Simulation summary

| Crystal | System | Functional | Substitution energy E_sub [eV] |
|---|---|---|---|
| V₂AlC MAX phase | point defect Sn_Al, 1 in 8 | r2SCAN | 0.82 |
| MgCu2-type ZrZn₂ | point defect Ag_Zn, 1 in 16 | r2SCAN | 0.66 |